Computed values

When the reaction BuSH → SBu* + H* (by S-H scission; BuSH = butanethiol) on clean Mo(110) (slab cell with a surface area of 1.12 nm²) is calculated with r2SCAN+rVV10, the S-H distance at the transition state (a bond that the reaction breaks) is 1.41 Å, the lower bound on the transition state's imaginary frequency is 60 cm-1 and the zero-point correction to the transition-state energy (relative to the separated reactants) is -0.01 eV.